Co3PtNi2 in P2/m, +2.25% uniaxial strain along [010] | PBEsol | distance from cobalt to the furthest atom in its first coordination sphere: 2.601 angstrom | mean lateral strain ε_lat: -0.598 %
CsHTe in P21/m, at 2 GPa | DD-r²SCANH | calculated energy band gap: 2.7 eV
ordered Cu2GeTe0.5S0.5Se2 in Cm, -3% biaxial strain in the (010) plane | PET-OMat-S (machine-learned potential) | strain energy Es: 12.93 meV per atom | average in-plane stress (tensile positive): -3.039 GPa
MoRh3Al2 in P4/mmm, +1.5% uniaxial strain along [001] | HSE06 (remark: doubtful: the average over energy may be far from the value at the Fermi level itself, and can even change the other way) | DOS near EF (about ±0.2 eV): 0.206 states/eV per atom
Zn3S2Te in P63mc | SevenNet-l3i5 (machine-learned potential) | G_Hill: 16.65 GPa | VRH-averaged elastic modulus E: 45.42 GPa | C11: 76.34 GPa | C12: 45.48 GPa | C13: 39.10 GPa | C33: 102.6 GPa
LuCuBi2 in P4/nmm | r²SCAN+SOC | calculated energy band gap: 0.0 eV
ordered RuCo4In2.5Ga0.5 in I4/mmm | r2SCAN | DOS near EF (about ±0.4 eV): 0.591 states/eV per atom | spin polarization around the Fermi energy: -23.07 % | highest spin moment of any atom: 1.816 μB
SrNiRuSn2 in P4/nmm | PET-OMat-S (machine-learned potential) | average volume per atom: 22 Å3/atom